Computed values

Ta [Im$\bar{3}$m], N interstitial, supercell, N$_{sites}$ = 108
functional: DFT (r2SCAN)
remark: not checked against measurements
site preference energy over off-center N in a vacant Ta site (any replaced atom returned to the bulk): 2.80 eV

Co [Fm$\bar{3}$m], O interstitial, supercell, N$_{sites}$ = 108
functional: DFT (r2SCAN)
remark: not checked against measurements; r2SCAN overstates cobalt's moment
site preference energy over off-center O in a vacant Co site (any replaced atom returned to the bulk): 0.71 eV